Tl2Hg3Se3S [Cc, monoclinic]; r2SCAN+rVV10; formation energy from the elements -0.33 eV/atom
KPt2S3 [R-3m, rhombohedral]; r²SCAN; formation energy from the elements -0.81 eV/atom
Si3P2S6 [I-43m, cubic]; r2SCANh; formation energy from the elements -0.58 eV/atom
Cs3NiCl5 [P63/mcm, hexagonal]; r2SCAN+U; formation energy from the elements -1.76 eV/atom
Cs2AgBiCl6 [P-3m1]; r2SCAN+rVV10; formation energy from the elements -1.63 eV/atom
Rb2MgNiCl6 [P-3m1]; r2SCAN+rVV10; formation energy from the elements -1.97 eV/atom
La2NiFeO6 [R-3, rhombohedral]; r2SCAN+U; formation energy from the elements -2.65 eV/atom
CsFeF4 [I41/a, tetragonal]; r2SCAN+U; formation energy from the elements -2.74 eV/atom